DFT results

| Formula | Symmetry | Case | Theory | Remark | Result |
|---|---|---|---|---|---|
| iridium | Fm$\bar{3}$m | [011] step on the (100) surface, one atomic layer in height, derived from (11 $\bar{1}$ 1) without reconstruction, steps separated by terraces of width 14.9 Å | GGA-PBEsol | the same calculation in r2SCAN+rVV10 missed its lab check; not converged with the slab's thickness or the k-mesh | step energy per repeat unit along the edge 214 meV; E$_{step}$ per unit length 79.0 meV/Å |
| moly disilicide | - | [3$\bar{3}$1] step on the (110) surface, C11b structure, unreconstructed, one layer high, from the vicinal (5 4 -3) surface with terraces 10.2 Å wide | LDA on rescaled PBEsol geometries | the same calculation in r2SCAN+rVV10 missed its lab check | step energy per repeat unit along the edge 1175 meV; E$_{step}$ per unit length 150.8 meV/Å |
| nickel disilicide | - | close-packed step with a triangular microfacet (type B) between (111) terraces, cubic fluorite, unreconstructed, terrace termination: full Si-Ni-Si layer, step height: one layer, vicinal plane: (221), terrace width: 11.0 Å, edge: lowest in PBEsol energy at midpoint μ, least coordinated edge atom: Ni (CN 6), edge composition: stoichiometric | RPBE on rescaled PBEsol geometries | the same calculation in r2SCAN+rVV10 missed its lab check | step energy per repeat unit along the edge 274 meV; E$_{step}$ per unit length 70.8 meV/Å |
| TiN | Fm-3m | open step along [11-2] on the N-ended (111) surface, unreconstructed, one layer high, from the vicinal (153) surface with terraces 4.5 Å wide, second lowest-energy edge termination in PBEsol at midway chemical potentials, whose least coordinated atom is N with 2 neighbours, stoichiometric | RPBE on rescaled PBEsol geometries | the same calculation in r2SCAN+rVV10 missed its lab check; a single point with large forces left, so relaxing it would change the energy; may include a rearrangement that the flat terrace's cell can't make; the unreconstructed terrace may be unstable against steps | step energy per repeat unit along the edge 749 meV; E$_{step}$ per unit length 142.8 meV/Å |
| tungsten silicide | - | [3$\bar{3}$1] step on the (110) surface, C11b structure, unreconstructed, one layer high, from the vicinal (4 3 -3) surface with terraces 7.9 Å wide | RPBE on rescaled PBEsol geometries | the same calculation in r2SCAN+rVV10 missed its lab check | step energy per repeat unit along the edge 801 meV; E$_{step}$ per unit length 101.0 meV/Å |
| ruthenium monoaluminide | Pm$\bar{3}$m | [001] step on the (110) surface, unreconstructed single-layer step, vicinal (430) surface, terrace width 14.7 Å, most stable edge termination in PBEsol at mid-range chemical potentials, lowest-coordinated atom 8-fold Al, excess of 0.5 Al atoms per period relative to bulk plus terraces | LDA on rescaled PBEsol geometries | the same calculation in r2SCAN+rVV10 missed its lab check; the unreconstructed terrace may be unstable against steps | formation energy per step period at the center of the chemical potential range bounded by the pure elements -361 meV; step line energy at the midpoint of the chemical potential range bounded by the pure elements -121.9 meV/Å; step energy per repeat unit under Ru-rich conditions (Δμ_Ru = 0 relative to elemental Ru) -47 meV; step energy per repeat unit under Al-rich conditions (Δμ_Al = 0 relative to elemental Al) -675 meV |
| Cu | Fm-3m | step along [1-12] on the (110) surface, unreconstructed, one layer high, from the vicinal (7 5 -1) surface with terraces 6.2 Å wide | GGA-PBEsol | the same calculation in r2SCAN+rVV10 missed its lab check | step energy per repeat unit along the edge 172 meV; E$_{step}$ per unit length 39.5 meV/Å |
| cobalt disilicide | - | close-packed step with a triangular microfacet (type B) between (111) terraces, fluorite phase, monolayer step from vicinal (553), unreconstructed 14.1 Å terraces topped by an intact Si-Co-Si triple layer, edge termination ranked second in stability by PBEsol at the middle of the chemical potential range, its most undercoordinated atom Si with 4 neighbors, 1 extra Si per repeat unit beyond bulk and terraces | r²SCAN+rVV10 on rescaled PBEsol geometries | this method missed its lab check | formation energy per step period at the center of the chemical potential range bounded by the pure elements 1171 meV; step line energy at the midpoint of the chemical potential range bounded by the pure elements 312.1 meV/Å; step energy per repeat unit under Co-rich conditions (Δμ_Co = 0 relative to elemental Co) 1495 meV; step energy per repeat unit under Si-rich conditions (Δμ_Si = 0 relative to elemental Si) 847 meV |